Compound & Space group & Case & experimental value & Theory & Formation energy [eV per atom] \\
\hline
KSbN2 & R-3m & - & - & DFT-r2SCAN & 0.10 \\
Al5LuNi2 & Immm, orthorhombic & - & - & DFT-PBE & -0.53 \\
beta-LiSn & I4_1/amd, tetragonal & - & LiSn (ζ): formation enthalpy -70.2 kJ/mol & DFT-r2SCAN & -0.33 \\
AlGd2Re2 & Immm, orthorhombic & - & - & DFT-r2SCAN & -0.09 \\
Li6TeO6 (lithium orthotellurate) & R-3, rhombohedral & - & - & DFT-r2SCAN & -1.96 \\
beta-Zr & Im-3m & no spin & - & DFT-r2SCAN & 0.13 \\
CuO3V & C2/m, monoclinic & no spin & - & DFT-r2SCAN & -1.87 \\
Cl4ErNa & P2/c, monoclinic & - & - & DFT-r2SCAN & -2.46 \\
Al2LaSi2 & P-3m1, trigonal & - & - & DFT-r2SCAN & -0.46 \\
CrGeO4 & Cm, monoclinic & - & - & r2SCAN+U & -1.97 \\
Eu6FNPb2 & Fm-3m, cubic & - & - & DFT-r2SCAN & -1.36 \\
Ag2F6Mn & P4_2/mnm, tetragonal & - & - & DFT-PBE & -1.81 \\
MnO (manganous oxide) & P4_2/mnm, tetragonal & - & MnO (manganosite, Fm-3m): formation enthalpy -385.22 kJ/mol (298 K, calorimetry) & r2SCAN+U+rVV10 & -1.91 \\
defect chalcopyrite zinc indium selenide & - & - & - & DFT-HSE06 & -0.73 \\
Fe4Li3S7 & R3, rhombohedral & - & - & DFT-r2SCAN & -0.85 \\
AgCdF5Zn & Pmmm, orthorhombic & no spin & - & r2SCAN+U & -1.97 \\